DFT results

Crystal, Symmetry, Functional, Result
Ba-Cu compound Ba₂Cu, C2/m, PET-MAD-S 1.6 (machine-learned potential), volume 40.1 Å³ per atom
Pb₂HgSnSe₄ (lead mercury tin selenide), P2/m, DFT-PBEsol, lowest optical phonon at the zone centre (negative if imaginary) 28.58 cm⁻¹
Ru-Ni compound Ru₅Ni, P6̄m2, DFT-PBEsol, "resistivity times mean free path, ρλ (in the basal plane) 4.956 10⁻¹⁶ Ω m²; resistivity times mean free path, ρλ (along c) 7.089 10⁻¹⁶ Ω m²; Poisson's ratio (Hill average) 0.269; longitudinal speed of sound in a polycrystal 6.776 km/s; transverse speed of sound in a polycrystal 3.812 km/s; elastic Debye temperature 537.9 K"
Sn₂Cu₄S₂TeSe₃, P1, DFT-HSE06, theoretical band gap 0.56 eV